First-principles data

According to r²SCAN+rVV10, NbS4 [P-1] has an atomic volume of 23.7 Å³ per atom.
According to r²SCAN, HfAuO3 [Pmmm] has a mass density of 9.66 g/cm3, an atomization energy per atom of 5.90 eV/atom and a N(EF) of 0.177 per eV per atom.
According to GGA-PBEsol, Hf4VC3S2 [P-3m1] has a shear modulus of 147 GPa and a Young's modulus E of 350 GPa.
According to r²SCAN, Os2MgO6 [P42/mnm] has a shear modulus of 91 GPa.
At the r²SCAN+U level, FeMn2LiO4 [I-42m] shows a net magnetic moment μ of 0.62 Bohr magnetons per atom.
According to r²SCAN+U, NiAgY2O5 [P3] has a mass density of 5.84 g/cm3, an energy relative to competing phases of 76 meV atom⁻¹ and a N(EF) of 0.09 per eV per atom.
At the r²SCAN+rVV10 level, IrBiYSe5 [P21/m] shows a mass density of 7.19 g/cm3, an energy relative to competing phases of 60 meV atom⁻¹, an atomization energy per atom of 4.42 eV/atom and a N(EF) of 0.05 per eV per atom.
According to r²SCAN+rVV10, PtTaTe3 [C2/m] has a mass density of 9.66 g/cm3, an energy relative to competing phases of 79 meV atom⁻¹, an atomization energy per atom of 4.78 eV/atom and a N(EF) of 0.41 per eV per atom.
At the r²SCAN level, Ir2TiO6 [Pbcn] shows a maximum local magnetic moment of 0.23 μB, a μ_0M_s of 0.00 T and an energy change from FM to the most stable non-FM ordering of -4 meV per magnetic atom.
At the r²SCAN level, the (210) surface of GaMn2Li [Fm-3m] shows an E_vac − EF of 3.71 eV.
At the HSE level, NiCsO2 [P41212] shows a ΔEf of -1.16 eV/atom.
Experiment gives SbAs (hexagonal, R-3m) a density of 6 g/cm³ (298 K). According to r²SCAN, SbAs [Pnma] has a mass density of 5.70 g/cm3, an energy relative to competing phases of 1 meV atom⁻¹ and an atomization energy per atom of 2.71 eV/atom.
At the HSE level, OsYO4 [Pc] shows a net magnetic moment μ of 0.00 Bohr magnetons per atom.
According to HSE, Sc4MgPbK6S12 [P-1] has a net magnetic moment μ of 0.00 Bohr magnetons per atom.
According to r²SCAN, VSi [P21/m] has a net magnetic moment μ of 0.00 Bohr magnetons per atom.
According to PBEsol+DMFT at 600 K with a fixed double counting, paramagnetic, Fe3PdSb4 [P63/mmc] (double counting: fixed, kelvin: 600) has a PM-state E_gap (DMFT) of 0.0 eV, a mass enhancement m*/m from DFT+DMFT of 2.48, a DMFT Sommerfeld coefficient per mole of formula units of 87.7 mJ/(mol K²), a maximum single-axis long-lived local moment of the paramagnetic phase from DMFT of 1.01 μB and a maximum root-mean-square z component of the instantaneous local moment in DMFT of 1.95 μB.
At the r²SCAN level, ZnLa2SrO5 [P4/mbm] shows a mass density of 6.25 g/cm3, an energy relative to competing phases of 135 meV atom⁻¹ and an atomization energy per atom of 5.76 eV/atom.
At the r²SCAN level, MoTa2N5 [P2/c] shows a calculated Eg of 0.43 eV.
At the r²SCAN level, CoNb [Pm-3m] shows a bulk modulus of 197 GPa.
According to HSE, ReTaBaKO6 [F-43m] has a calculated direct band gap of 1.51 eV, a mass density of 8.23 g/cm3 and an energy relative to competing phases of 32 meV atom⁻¹.
At the r²SCAN level, BeFe3WTi [P63mc] shows a net magnetic moment μ of 0.00 Bohr magnetons per atom.
At the r²SCAN+rVV10 level, AlY3Sb4 [Cmmm] shows a net magnetic moment μ of 0.00 Bohr magnetons per atom.
At the HSE06 with spin-orbit coupling level, SnSbTe [P-3m1] shows an energy gap Eg from HSE06 with spin-orbit interaction of 0.15 eV and a signed inversion gap at the HSE06 level (positive if normal, negative if inverted) of -0.60 eV.
According to diffusion Monte Carlo on cohesion (with LDA's fixed nodes), BaCs4I6 [R-3c] has a cohesive energy E_coh from diffusion quantum Monte Carlo of 3.13 eV/atom.